First-principles data

YN [P6₃/mmc, no. 194], Si dopant on a N site, 1-in-24 replacement
functional: AM05
remark: doubtful: the moment doesn't fit the electron count, so bands are partly filled on this k-mesh
total spin magnetic moment of the cell: 0.750 μ_B
maximum local spin moment: 0.376 μ_B

Ga₃In₃Sb₂As₄(0 1 0) surface [Cm, no. 8], 19.2 Å thick film
functional: DFT-PBEsol
computed smallest direct gap: 0.273 eV

α-Fe(0 0 1) surface, 5.6 Å thick film
functional: DFT-PBEsol
magnetization M: 2.66 μB/atom

Al₃Ga₂P₅(0 1 0) surface [Cm, no. 8], 5.8 Å thick film
functional: DFT (LDA)
valence band maximum below the vacuum level: 5.73 eV

YAl2Si2 [P-3m1], (11-20) surface, 4.2 Å film
functional: SevenNet-0 (machine-learned potential)
γ_surf: 0.96 J m-2

MgZn5S3Te3 [Pm], neutral Zn-on-Te antisite (site 1 of 3), 24-atom cell, from the pure elements
functional: PET-MAD-S 1.6 (machine-learned potential)
formation energy: 3.35 eV

In5P2AsSb2 [R3m], (11-20) surface, 6.5 Å film
functional: WC
remark: doubtful: it includes the strain energy of another functional's geometry
γ_surf: 0.52 J m-2

ZrHf₃O₈ [Pmm2, no. 25]
functional: DFT (LDA)
computed maximum gap around the Fermi energy: 4.379 eV
computed E_LUMO − E_HOMO: 4.379 eV

galena (PbS), (1 1 0) facet, 12.5 Å thick film
functional: DFT-PBE
valence band maximum below the vacuum level: 4.33 eV
experiment: PbS (Fm-3m): ionisation energy 5 eV (photoemission threshold)

Cs2PtBr6, (110) film, about 8 Å thick (on the ordered crystal's own axes), with I for the outermost Br
functional: DFT-PBE
valence band maximum below the vacuum level: 5.73 eV

MoTiSi₂(1 0 0) surface [Pmn2₁, no. 31], 3.9 Å thick film
functional: WC
electron work function: 4.26 eV

BiSbSe3 [R3m], sheet, 1 layer
functional: optB86b-vdW
computed smallest direct gap: 1.094 eV